First-principles data

Within HSE12, Co₃Ag₂PdSb₆ (space group R3̄) (remark: doubtful: the run may have ended in a false, metastable or unconverged electronic or spin state) is found to have an electronic density of states near the Fermi level (within about 0.4 eV) of 0.334 states/eV per atom and an enthalpy of mixing ΔH_mix from the P3̄m1 end members CoPdSb₂ and CoAgSb₂ of 3.205 meV/atom.
Within r²SCAN, a neutral Te vacancy in In2AlTe4 (space group I-42m) (28-atom cell) is found to have an electronic density of states near the Fermi level (within about 0.4 eV) of 0.235 states/eV per atom.
Within GGA-PBEsol, Mg substituting for Ti in Ti6PdSb (space group Pm-3) (16.7% Mg) is found to have an electronic density of states near the Fermi level (within about 0.4 eV) of 1.113 states/eV per atom.
CaCuAl (space group P31m) was studied in r²SCAN, where its electronic density of states near the Fermi level (within about 0.4 eV) equals 0.498 states/eV per atom.
An Au substitutional on Pd (Au_Pd) (site 2 of 5) in CaPd₁₂Sn₃ (space group P4/mmm) (8.33% Au) was studied in HSE, where its electronic density of states near the Fermi level (within about 0.4 eV) equals 0.186 states/eV per atom.
A neutral H interstitial in Zr4GaSb (space group P4/mcc) (24-atom cell) was studied in vdW-DF2, where its electronic density of states near the Fermi level (within about 0.4 eV) equals 0.656 states/eV per atom.
A neutral vacancy on the Y sublattice (V_Y) (6-fold site) in Y₄ZnN₃ (space group P6₃/mmc) (48-atom cell) was studied in GGA-PBEsol, where its electronic density of states near the Fermi level (within about 0.4 eV) equals 0.437 states/eV per atom.
Within r²SCAN, CaLa₃Se₄ (space group Pm3̄m) is found to have an electronic density of states near the Fermi level (within about 0.4 eV) of 0.517 states/eV per atom.
Within r²SCAN, a neutral Ca-on-Zn antisite (Ca_Zn) in Ca₂Ni₂Zn (space group Immm) (40-atom cell) is found to have an electronic density of states near the Fermi level (within about 0.4 eV) of 0.496 states/eV per atom.
Within HISS, a Zn substitutional on Co (Zn_Co) in Zr₃Co₄Ge₄ (space group C2/m) (1 in 12) is found to have an electronic density of states near the Fermi level (within about 0.4 eV) of 0.301 states/eV per atom.
Within SOGGA, a Ge substitutional on As (Ge_As) in Sc₄AsSb₃ (space group Cmmm) (1 in 4) is found to have an electronic density of states near the Fermi level (within about 0.4 eV) of 0.240 states/eV per atom.
Within WC, Fe₃Ni₄Pd (space group Cmmm) is found to have an electronic density of states near the Fermi level (within about 0.4 eV) of 0.811 states/eV per atom, a spin polarization near E_F of -51.37 % and a maximum local spin moment of 2.823 μ_B.
Within optB88-vdW, La2Rh3PtP4 (space group C222) is found to have an electronic density of states near the Fermi level (within about 0.4 eV) of 0.523 states/eV per atom.
Y₅Sn₃ (space group P6₃/mcm) was studied in HSE, where its electronic density of states near the Fermi level (within about 0.4 eV) equals 0.461 states/eV per atom.
IrIn₈O₈ (space group I4/mmm) was studied in r2SCAN+D3(BJ)-ATM, where its electronic density of states near the Fermi level (within about 0.4 eV) equals 0.265 states/eV per atom, its spin polarization near E_F equals -24.73 % and its maximum local spin moment equals 0.046 μ_B.
Within r²SCAN, an As substitutional on P (As_P) in EuPdP (space group P6₃/mmc) (1 in 8) is found to have an electronic density of states near the Fermi level (within about 0.4 eV) of 2.089 states/eV per atom, a spin polarization near E_F of 86.91 %, a M_tot per cell of 53.79 μ_B and a maximum local spin moment of 6.733 μ_B.
Within r2SCAN+D3(BJ), ZrTiV₂N₄ (space group R3̄m) is found to have an electronic density of states near the Fermi level (within about 0.4 eV) of 0.622 states/eV per atom.
Within HSE, a Hg substitutional on In (Hg_In) (site 1 of 2) in Pd₁₂CuIn₃ (space group P4/mmm) (1 in 6) is found to have an electronic density of states near the Fermi level (within about 0.4 eV) of 0.520 states/eV per atom.
LuPtAs (space group P6₃/mmc) was studied in r²SCAN, where its electronic density of states near the Fermi level (within about 0.4 eV) equals 0.231 states/eV per atom.
Within SOGGA, ScZr7 (space group Immm) is found to have an electronic density of states near the Fermi level (within about 0.4 eV) of 1.095 states/eV per atom.
Within GGA-PBEsol, a neutral vacancy on the Fe sublattice (V_Fe) (site 2 of 3) in Fe₃Co (space group I4/mmm) (32-atom cell) is found to have an electronic density of states near the Fermi level (within about 0.4 eV) of 0.840 states/eV per atom, a spin polarization near E_F of -4.23 %, a M_tot per cell of 70.15 μ_B and a maximum local spin moment of 2.602 μ_B.
A neutral vacancy on the Au sublattice (V_Au) (13-fold site) in Au₄CuGa₂ (space group Pbam) (28-atom cell) was studied in r²SCAN, where its electronic density of states near the Fermi level (within about 0.4 eV) equals 0.302 states/eV per atom.
Within HSE, Ba₃Pt₄Sn₄ (space group I4̄2m) is found to have an electronic density of states near the Fermi level (within about 0.4 eV) of 0.546 states/eV per atom.
A neutral vacancy on the Pt sublattice (V_Pt) (site 1 of 4) in Ca₂HfPt₇P₃ (space group I4̄m2) (26-atom cell) was studied in MVS, where its electronic density of states near the Fermi level (within about 0.4 eV) equals 0.316 states/eV per atom.